Task: estimate the PBE result for A-site-ordered perovskite Cu₃NaO₁₂Ru₄.
Answer: crystallographic density Dx 6.58 g/cc, energy relative to competing phases 21 meV per atom, cohesive energy per atom 4.73 eV per atom and density of states at the Fermi level 0.74 per eV per atom

Q: What does r²SCAN give for triclinic B₂BaO₄ in No. 2?
A: The crystallographic density Dx is 4.42 g/cc, the energy relative to competing phases is 7 meV per atom and the cohesive energy per atom is 6.58 eV per atom.
As measured, B2BaO4 (β, R3c) has a density of 3.849 g/cm³.

Task: estimate the r²SCAN result for FeVSiO5 in C2/c.
Answer: crystallographic density Dx 4.01 g/cc, cohesive energy per atom 6.00 eV per atom and density of states at the Fermi level 0.017 per eV per atom

Task: estimate the r²SCAN result for YHfB8 in Cmmm.
Answer: crystallographic density Dx 6.10 g/cc, energy relative to competing phases 169 meV per atom, cohesive energy per atom 6.49 eV per atom and density of states at the Fermi level 0.15 per eV per atom

Q: What does r2SCAN+rVV10 give for tetragonal InSe in No. 122?
A: The crystallographic density Dx is 5.43 g/cc and the cohesive energy per atom is 3.15 eV per atom.
In the lab, InSe (phase not stated) shows a density of 5560 kg/m³.

Q: What does r²SCAN give for hexagonal Ba₅Sb₃ in No. 193?
A: The crystallographic density Dx is 5.03 g/cc, the energy relative to competing phases is -34 meV per atom and the cohesive energy per atom is 3.47 eV per atom.
In experiments on it, the density is 5.25 g/cm³ (Mn5Si3 type, X-ray diffraction).

Q: What does PBE give for tetragonal AlH₄Na?
A: The crystallographic density Dx is 1.28 g/cc and the cohesive energy per atom is 2.40 eV per atom.
As measured, it has a density of 1.27 g/cm³.

Task: estimate the r²SCAN result for trigonal CaO₆Ru₂ in No. 162.
Answer: crystallographic density Dx 4.93 g/cc, energy relative to competing phases -45 meV per atom and cohesive energy per atom 5.18 eV per atom

Q: What does r²SCAN give for hexagonal Cs₂O₅Os in No. 194?
A: The crystallographic density Dx is 5.05 g/cc and the cohesive energy per atom is 4.44 eV per atom.

Q: What does r²SCAN give for KHg4 in Cmcm?
A: The crystallographic density Dx is 9.15 g/cc, the energy relative to competing phases is 68 meV per atom, the cohesive energy per atom is 0.70 eV per atom and the density of states at the Fermi level is 0.35 per eV per atom.

Q: What does r²SCAN give for tetragonal Ag₂CaF₈ in No. 97?
A: The crystallographic density Dx is 4.24 g/cc, the energy relative to competing phases is 6 meV per atom and the cohesive energy per atom is 3.39 eV per atom.

Q: What does r²SCAN give for GeSi2O6 in C2?
A: The crystallographic density Dx is 3.22 g/cc, the energy relative to competing phases is 34 meV per atom and the cohesive energy per atom is 5.92 eV per atom.